Computed values

Formula & Case & Theory & Remark & Result \\
\hline
reaction Mo((CH3)3CN)2(N(CH3)2)2* → Mo((CH3)3CN)2(CH3NCH2)(N(CH3)2)* + H* on Mo(321) precovered with 16.2 B per nm² & 1.67 nm² cell & harmonic transition-state theory on rev-vdW-DF2 & this method missed its lab check on clean surfaces' barriers; the barrier may be far too high, as the path may not begin at the reactant's lowest pose; only an estimate, as no saddle converged; may be too fast, as any rise to the separated fragments isn't counted & log10 of the reaction probability per gas-surface collision at 300 °C 0.0 \\
CH3CH2I* → C2H5* + I* step on ruthenium(0001) carrying 3.1 preadsorbed N,N'-dimethylacetamidinate (Me-amd) ligands per nm² & 1.59 nm² cell, Me-amd: N,N'-dimethylacetamidinate & harmonic transition-state theory on rev-vdW-DF2 & this method missed its lab check on clean surfaces' barriers; any barrier to entering the layer is left out & decadic logarithm of the reactive sticking coefficient at 300 °C in the absence of blocking by the layer -1.0 \\
decomposition of *Ir(CH2CHCH2)3 to *Ir(CH2CHCH2)2 and *CH2CHCH2 on CO-modified Ir(111) (CO coverage 5.6 nm⁻²) & 1.61 nm² cell & harmonic transition-state theory on r2SCAN+rVV10//rev-vdW-DF2 & the same calculation in rev-vdW-DF2 missed its lab check on clean surfaces' barriers; the barrier may be too high, as the path starts above the reactants' lowest state; any barrier to entering the layer is left out; no saddle was found on the path; may be too fast, as any rise to the separated fragments isn't counted & decadic logarithm of the reactive sticking coefficient at 300 °C in the absence of blocking by the layer 0.0 \\
the reaction Rh(acac)3* → Rh(CH3C(O)CHC(CH2)O)(acac)2* + H* on Rh(211) precovered with 5.6 NH per nm² & 1.78 nm² cell, acac: acetylacetonate & harmonic transition-state theory on r2SCAN+rVV10//rev-vdW-DF2 & the same calculation in rev-vdW-DF2 missed its lab check on clean surfaces' barriers; any barrier to entering the layer is left out; the slab's lower magnetic state isn't used; may be too fast, as any rise to the separated fragments isn't counted & decadic logarithm of the reactive sticking coefficient at 300 °C in the absence of blocking by the layer 0.0 \\
dissociation of adsorbed WBr5 into adsorbed WBr4 and Br on H-covered, Si-terminated tetragonal WSi2(112) (7.2 H nm⁻²) & 1.24 nm² surface supercell & harmonic transition-state theory on RPBE//rev-vdW-DF2 & the layer rearranges into a higher form than its reference, and a lower one may exist; any barrier to entering the layer is left out; may be too fast, as any rise to the separated fragments isn't counted & decadic logarithm of the reactive sticking coefficient at 300 °C in the absence of blocking by the layer -7.6 \\
surface reaction TaCl5* → TaCl4* + Cl* on aluminum-terminated Al3Ta(110) precovered with 5.0 C2H5/nm² & 1.4 nm² cell & harmonic transition-state theory on RPBE//rev-vdW-DF2 & the layer rearranges into a higher form than its reference, and a lower one may exist; no saddle was found on the path; may be too fast, as any rise to the separated fragments isn't counted & decadic logarithm of the reactive sticking coefficient at 300 °C in the absence of blocking by the layer -15.4 \\
Si3H8(ads) → SiH3SiHSiH3(ads) + H(ads) on C54 TiSi2(111) (Si termination, CH3CH(CH3)O precoverage 4.4 nm⁻²) & 1.36 nm² cell & harmonic transition-state theory on r2SCAN+rVV10//rev-vdW-DF2 & the same calculation in rev-vdW-DF2 missed its lab check on clean surfaces' barriers; the layer has a lower arrangement that the search missed; the surface itself rearranges; counts from the reactant's rearranged layer; the top may be too high, as its layer is in a higher form than the reactant's; the search may have missed a lower arrangement of the layer & decadic logarithm of the reactive sticking coefficient at 300 °C in the absence of blocking by the layer -19.7 \\